First-principles data

Co [P63/mmc], Ni_Co at a basal <a>-type edge dislocation, b = 1/3⟨11-20⟩, line direction ⟨1-100⟩, slip plane (0001), one defect per 8.7 Å of dislocation line; RPBE; d_NN(Ni) at the dislocation core: 2.43 Å; net charge of Ni at the dislocation core from Löwdin population analysis: 0.23 e; Hirshfeld moment on the Ni atom at the dislocation core: 0.69 μ_B; distance from the dislocation core center to the most stable site: 5.5 Å; ΔV/V (Voronoi) of its most favorable site in the clean core: -3.1 %
GaAs [F-43m], Ni interstitial at the As-core 30° Shockley partial dislocation, Burgers vector 1/6⟨112⟩, line along ⟨110⟩, glide plane (111), core structure: glide set, with its core atoms paired along the line, one defect per 16.0 Å of line; r2SCAN meta-GGA; Ni nearest-neighbour distance at the dislocation core (q = -1): 2.23 Å; Löwdin charge on Ni at the dislocation core in charge state -1: 0.66 e; Hirshfeld moment on the Ni atom at the dislocation core (q = -1): 0.62 μ_B; distance of the lowest-energy site from the dislocation core centre, charge state -1: 2.4 Å; ΔV/V (Voronoi) of its most favorable site in the clean core (q = -1): 1.7 %
single interstitial Ni atom in a-CaMgSi2O6, in the 0 charge state, mean over the most stable site of each cell; r2SCAN meta-GGA (remark: this method missed its lab check; a learned potential made the glass); d_min(Ni–X), X = any neighbouring atom: 1.83 Å
Ru [P63/mmc], Ni_Ru at a basal <a>-type edge dislocation, b = 1/3⟨11-20⟩, line direction ⟨1-100⟩, slip plane (0001), one defect per 9.3 Å of dislocation line; DFT (PBEsol); distance between Ni and its closest neighboring atom in the bulk: 2.62 Å; Löwdin atomic charge on Ni (bulk): 0.43 e
GaP [F-43m], interstitial Ni at the P core of the 30° Shockley partial, Burgers vector 1/6⟨112⟩, line along ⟨110⟩, glide plane (111), core structure: glide set, with its core atoms paired along the line, one defect per 15.4 Å of line; r2SCAN meta-GGA; Ni nearest-neighbour distance at the dislocation core (q = -1): 2.14 Å; Löwdin charge on Ni at the dislocation core in charge state -1: 0.65 e; Hirshfeld moment on the Ni atom at the dislocation core (q = -1): 0.63 μ_B; distance of the lowest-energy site from the dislocation core centre, charge state -1: 0.7 Å; ΔV/V (Voronoi) of its most favorable site in the clean core (q = -1): 1.3 %
GaN [P63mc], Ni substituting for Ga at a mixed (a+c) threading dislocation, slip vector 1/3⟨11-23⟩, slip plane (1-100), line sense [0001], minimum-energy core found, single defect in a cell 10.4 Å long along the line; r2SCAN meta-GGA; Ni nearest-neighbour distance at the dislocation core (q = 0): 1.77 Å; Löwdin charge on Ni at the dislocation core in charge state 0: 1.14 e; Hirshfeld moment on the Ni atom at the dislocation core (q = 0): 0.75 μ_B; distance of the lowest-energy site from the dislocation core centre, charge state 0: 4.5 Å; ΔV/V (Voronoi) of its most favorable site in the clean core (q = 0): 8.5 %
W [Im-3m], substitutional Ni on the W site at the 1/2⟨111⟩ 71° mixed dislocation, Burgers vector b = 1/2⟨111⟩, ξ = ⟨111⟩, glide on (110), linear defect density of 1 per 8.2 Å; DFT (PBEsol); d_NN(Ni) at the dislocation core: 2.43 Å; net charge of Ni at the dislocation core from Löwdin population analysis: 0.46 e; distance from the dislocation core center to the most stable site: 1.3 Å; ΔV/V (Voronoi) of its most favorable site in the clean core: -3.1 %
single interstitial Ni atom in a-SiO2, in the +2 charge state, mean over the most stable site of each cell; r2SCAN meta-GGA (remark: this method missed its lab check; a learned potential made the glass); d_min(Ni–X), X = any neighbouring atom: 1.99 Å
single interstitial Ni atom in a-Si3N4, in the -1 charge state, mean over the most stable site of each cell; r2SCAN meta-GGA (remark: this method missed its lab check; a learned potential made the glass; the guest binds to a flaw of the glass in some cells; charge or spin leaves the guest in some cells); d_min(Ni–X), X = any neighbouring atom: 1.95 Å
added Ni atom in a-SiCN:H (H content 39 at.%), in the +2 charge state, mean over the most stable site of each cell; r2SCAN meta-GGA (remark: this method missed its lab check; the glass is a bond-switching model); d_min(Ni–X), X = any neighbouring atom: 1.75 Å
an extra Ni atom in hydrogenated amorphous silicon nitride (SiN:H) with 20% H, charge +1, mean over cells' lowest sites; r2SCAN meta-GGA (remark: this method missed its lab check; the glass is a bond-switching model); d_min(Ni–X), X = any neighbouring atom: 1.78 Å
Zr [P63/mmc], Ni on Zr's site at the I2 stacking fault on (0001); r2SCAN meta-GGA; nearest-neighbour distance of Ni at the site closest to the fault plane: 2.753 Å; nearest-neighbor distance of Ni far from the fault: 2.936 Å; defect relaxation volume away from the fault, in the bulk-like region: -15.2 Å^3